| crystal | space group | case | theory | result | measured |
|---|---|---|---|---|---|
| zinc-blende AlAs | F-43m | at 6 GPa | DFT-LDA | incompressibility 100 GPa | AlAs (zincblende, F-43m) at ambient pressure: bulk modulus = 74 GPa |
| LaPtP | P-6m2 | - | GGA-PBEsol | density of states within about 0.2 eV of the Fermi energy 0.424 states/eV per atom; mean Fermi velocity ⟨v_F⟩ 3.265 10⁵ m/s; G_Hill 48.20 GPa; Young's modulus (Voigt–Reuss–Hill average) 128.2 GPa; stiffness matrix element C11 220.3 GPa; stiffness matrix element C12 135.4 GPa | - |
| B5P3Sb2 | R3m | biaxially strained by +1% in the (0001) plane | HSE | calculated band gap E_g 0.78 eV | - |
| Y2Co3Ge | R-3m | - | HSE12 | calculated band gap E_g 0.00 eV | - |